Calculated properties

| compound | space group | case | functional | remark | enthalpy of formation [eV/atom] | experiment |
|---|---|---|---|---|---|---|
| tetragonal germanium(IV) oxide | P41212 | - | WC | - | -1.57 | GeO2 (phase not stated): formation enthalpy = -138.7 kcal/mol (crystalline) |
| rhombohedral Cd4HgS3Se2 | R3m | - | DFT (PBEsol) | - | -0.51 | - |
| hexagonal GaTlSSe | P-6m2 | - | PBE+D3 | doubtful: it includes the strain energy of another functional's geometry | -0.40 | - |
| PtCu | C2 | - | DFT (PBEsol) | - | -0.10 | - |
| tetragonal Cu4Cl3Br | P4/mmm | - | DFT (PBEsol) | - | 0.04 | - |
| TaTi2VSi4 | Pmmm | - | revPBE | doubtful: it includes the strain energy of another functional's geometry | -0.38 | - |
| Sr2Mn2O5 | P4/mmm | started as P4/mmm | SCAN | not the ground state; doubtful: it includes the strain energy of another functional's geometry | -2.64 | - |
| trigonal AlGaNAs | P3m1 | - | DFT (PBE) | - | -0.27 | - |